DFT results

compound, symmetry, case, method, result
InKTe₂, I4/mcm, neutral Te-site vacancy (V_Te), r2SCAN+rVV10, net magnetic moment of the vacancy supercell relative to the pristine supercell 0.00 μB
AlBS₄Zn, I4̄, -, G0W0@r2SCAN, one-shot GW band gap 4.64 eV
B₂LaNi₈Sr, P6/mmm, Zn at an interstitial site (Znᵢ), r2SCAN, change in total magnetic moment of the cell on adding one Zn atom 0.00 μB
Ni4Au2Si7, C2/m, -, r2SCAN+rVV10, incompressibility 172 GPa